Calculated properties

Q: What does TASK give for Ba2CaF6 (I4/mmm)?
A: The electron effective mass is 0.87 electron masses.